We ran rVV10 on a sheet of VSnS4 [C2/m] (2-layer stack) and found that its magnetic moment per atom is 0.1 μB per atom.
When PtPdAgB [R3m] is calculated with HSE, the electronic density of states near the Fermi level (within about 0.2 eV) is 0.171 states/eV per atom and the ⟨vF⟩ is 9.140 10⁵ m/s.
We ran PET-OMat-S (machine-learned potential) on C substituting for N in Co3CdN [Pm-3m] (1 in 7) and found that its ΔE_sub is 0.5 eV.
We ran r²SCAN on Fe5Si [Cmmm] (remark: doubtful: it relaxed to a cell whose proportions differ from the given one's by over 8%) and found that its electronic density of states near the Fermi level (within about 0.2 eV) is 0.641 states/eV per atom, its spin polarization near EF is -40.51 %, its G_VRH is 38.81 GPa, its Young's modulus (Voigt–Reuss–Hill average) is 107.7 GPa, its maximum local spin moment is 2.750 μ_B and its Hill-averaged Poisson ratio is 0.388.